DFT results

Ba2 F6 Ni1 in Cmce by r2SCAN+U -> energy of formation -3.48 eV/atom
Ti2V2Mo in C2/m by r2SCAN -> plasma frequency 3.65 eV, rms Fermi velocity 2.51 ×10⁵ m/s, resistivity times mean free path 9.94 ×10⁻¹⁶ Ω m², lowest plasma frequency 2.76 eV, highest plasma frequency 4.72 eV, resistivity times mean free path along best axis 6.12 ×10⁻¹⁶ Ω m²
Ga3 La2 Rh1 in Fmmm by r2SCAN -> mean Bader charge (La) 1.49 e, mean Bader charge (Rh) -1.21 e, mean Bader charge (Ga) -0.59 e
Ca2 Cl7 Cs1 Rb2 in I4/mmm by r2SCAN+rVV10 -> quadrupole coupling size (Rb) 8.13 MHz, highest NQR line (Rb) 4.07 MHz, field gradient Vzz (Ca) -0.36 ×10²¹ V/m², field gradient's asymmetry (Ca) 0.00, quadrupole coupling size (Ca) 0.352 MHz, highest NQR line (Ca) 0.075 MHz